DFT results

film of rhombohedral As(0001) on monoclinic Ta2O5(110) by r2SCAN+rVV10 (remark: this method failed a lab check: work of separation) -> W_sep 0.52 J/m^2
CdS(000-1) covered by ZrC by r2SCAN meta-GGA -> interfacial energy γ -0.64 J/m^2
cubic RbMnF3(100) on top of cubic CdS(100) by r2SCAN+rVV10 with HSE06 band edges -> VBO (RbMnF3 − CdS) 0.44 eV, CBO (RbMnF3 − CdS) 3.81 eV
Ta(110) on HfO2(110) (polar orthorhombic hafnia structure) by r2SCAN+rVV10 -> interface distance d_int 1.65 Å
hexagonal Dy(10-11)/cubic CaTe(100) interface by r2SCAN+rVV10 with HSE06 band edges (remark: this method failed a lab check: a barrier's change between two metals on one substrate; 4f levels left out) -> Schottky barrier height for electrons 0.12 eV, Schottky barrier height for holes 1.91 eV
1L-antimonene contacted by Nb2CS2 by r2SCAN+rVV10 with HSE06 band edges (remark: this method failed a lab check: a barrier's change between two contacts, against spectra) -> Schottky barrier height for electrons 1.597 eV, Schottky barrier height for holes -0.128 eV
film of orthorhombic Y4C5(110) on cubic V3Sn(100) by r2SCAN+rVV10 -> W_sep 2.69 J/m^2, minimum atom–atom distance between film and substrate 1.94 Å, contact potential -0.01 eV
Cr(110)/RuB2(210) stack by r2SCAN+rVV10 -> interface distance d_int 1.24 Å